According to r2SCAN meta-GGA, Ba3Zn9Al2 [Immm] has a Ba 5p electron count per atom (filled states) of 6.0, a mean energy of the filled barium 5p states measured from the Fermi level of -13.81 eV, a Zn 3d electron count per atom (filled states) of 10, a mean energy of the filled zinc 3d states measured from the Fermi level of -7.56 eV, an Al 3p electron count per atom (filled states) of 3.3 and a mean energy of the filled aluminum 3p states measured from the Fermi level of -3.16 eV. According to r2SCAN meta-GGA, ErMoO₄Br [P-1, #2] has a Br 4p electron count per atom (filled states) of 5.4 and a bromine 4p band centre (filled states only, valence band top at zero) of -1.31 eV. According to r2SCAN+rVV10, CsK₂As [Fm-3m, #225] has an As 4p electron count per atom (filled states) of 4.8 and an arsenic 4p band centre (filled states only, valence band top at zero) of -0.39 eV. At the r2SCAN+U level, Pu₂Br₂F₃ [C2/m, #12] shows a F 2p electron count per atom (filled states) of 5.5 and a fluorine 2p band centre (filled states only, valence band top at zero) of -6.60 eV. At the r2SCAN meta-GGA level, PbAcAg2F8 [P-1] shows an Ag 4d electron count per atom (filled states) of 9.6, a mean energy of the filled silver 4d states measured from the Fermi level of -1.99 eV, a Pb 6s electron count per atom (filled states) of 1.9, a mean energy of the filled lead 6s states measured from the Fermi level of -5.12 eV, a Pb 6p electron count per atom (filled states) of 0.6 and a mean energy of the filled lead 6p states measured from the Fermi level of -4.22 eV. According to r2SCAN meta-GGA, Ba₂Ag₅Al₄Ge [Amm2, #38] has a Ba 5p electron count per atom (filled states) of 6.0, a mean energy of the filled barium 5p states measured from the Fermi level of -14.04 eV, an Ag 4d electron count per atom (filled states) of 9.8, a mean energy of the filled silver 4d states measured from the Fermi level of -5.45 eV, an Al 3p electron count per atom (filled states) of 2.7 and a mean energy of the filled aluminum 3p states measured from the Fermi level of -3.21 eV. At the r2SCAN meta-GGA level, Y₂Pt₃AuAl₄ [P-4m2, #115] shows an Al 3p electron count per atom (filled states) of 2.3 and a mean energy of the filled aluminum 3p states measured from the Fermi level of -3.42 eV. At the r2SCAN+rVV10 level, Y₄GePTe₂ [P2/m, #10] shows an Y 4d electron count per atom (filled states) of 2.0, a Ge 4s electron count per atom (filled states) of 1.3, a mean energy of the filled germanium 4s states measured from the Fermi level of -8.39 eV, a Ge 4p electron count per atom (filled states) of 3.3, a mean energy of the filled germanium 4p states measured from the Fermi level of -1.90 eV and a P 3p electron count per atom (filled states) of 4.0.